Calculated properties

InK2CsCl6 (R3)
functional: LDA
lowest zone-centre optic mode frequency (negative when imaginary): 40.32 cm-1